{"formula": "NpK2Br2Cl4", "sg": "C2/m, monoclinic", "xc": "r2SCAN+rVV10 shifted to the HSE06 gap", "refractive index at 589 nm (along b)": 1.75, "refractive index at 589 nm (at 5° from c)": 1.75, "refractive index at 589 nm (nearly perpendicular to the bc plane)": 1.80}
{"formula": "Ce3CuSnS7", "sg": "P63", "xc": "r2SCAN shifted to the HSE06 gap", "refractive index at 589 nm (across c)": 2.55, "refractive index at 589 nm (along c)": 2.48}
{"formula": "C15H13NO7S", "sg": "P-1, triclinic", "xc": "r2SCAN+rVV10 shifted to the HSE06 gap", "refractive index at 589 nm (at 51° from a)": 1.55, "refractive index at 589 nm (at 28° from c)": 1.98, "refractive index at 589 nm (at 27° from b)": 2.01}
{"formula": "NpTlS2F", "sg": "P21/m, monoclinic", "xc": "r2SCAN+rVV10 shifted to the HSE06 gap", "refractive index at 589 nm (along a)": 2.27, "refractive index at 589 nm (perpendicular to the ab plane)": 2.74, "refractive index at 589 nm (along b)": 2.85}